First-principles data

With HSE06, we obtain for neutral V<sub>P</sub> (site 1 of 6) in GaB<sub>2</sub>P<sub>3</sub> (Cm, No. 8) (24 atoms per supercell) (remark: doubtful: the cell, or its vacuum, may be too small for this result) a theoretical largest eigenvalue gap in the neighborhood of the Fermi level of 0.632 eV and a theoretical energy of the lowest unoccupied state relative to the highest occupied state of 0.632 eV.

With PET-OMAD-S (machine-learned potential), we obtain for a (010)-oriented surface of Ba<sub>3</sub>In<sub>2</sub>Bi<sub>4</sub> intermetallic (C2/m, No. 12) (9.8 Å thin film) a surface formation energy of 0.48 J/m^2.